DFT-PBEsol predicts that ZnMgTe₂ (R3m) has a bulk modulus B of 42 GPa.
SevenNet-0 (machine-learned potential) predicts that InIrK (F4̄3m) has a bulk modulus B of 42 GPa.
DFT (LDA) predicts that CaSeS (Cc) has a bulk modulus B of 54 GPa.
Experiment gives SnO2 (rutile, P42/mnm) a bulk modulus of 212.3 GPa. DFT-PBEsol gives tin dioxide (SnO₂) (Pbca) a bulk modulus B of 166 GPa.
PET-OMat-S (machine-learned potential) predicts that Ni₄PdSi₁₀ (Immm) has a bulk modulus B of 144 GPa.
rigid-ion Morse (force field) gives Zn₄GeSiO₈ (I4̄) a bulk modulus B of 137 GPa.
SevenNet-l3i5 (machine-learned potential) predicts that MgScCH (P4/mmm) has a bulk modulus B of 120 GPa.
GFN1-xTB (tight binding) gives B2NP (P3m1) a bulk modulus B of 218 GPa.
PET-OMAD-S (machine-learned potential) gives Na2Ca3Te4 (P-43m) a bulk modulus B of 18 GPa.
PET-OMat-S (machine-learned potential) gives Ni₆WTa (P6̄m2) a bulk modulus B of 236 GPa.
SevenNet-l3i5 (machine-learned potential) predicts that ReMoC₂S₂ (P2/m) has a bulk modulus B of 191 GPa.
MACE-MPA-0 (machine-learned potential) predicts that Zr₃HfN₄ (Pm3̄m) has a bulk modulus B of 258 GPa.
PET-OMat-S+D3(BJ) (machine-learned potential) gives AuGaBr4 (C2/m) a bulk modulus B of 14 GPa.
MACE-MPA-0 (machine-learned potential) predicts that HfMoN2 (P-3m1) has a bulk modulus B of 260 GPa.
SevenNet-0 (machine-learned potential) gives ZrTaMn (Imma) (remark: doubtful: it relaxed to a cell whose proportions differ from the given one's by over 8%) a bulk modulus B of 172 GPa.
Stillinger-Weber (force field) gives Cd3Hg3SSe5 (P3m1) a bulk modulus B of 54 GPa.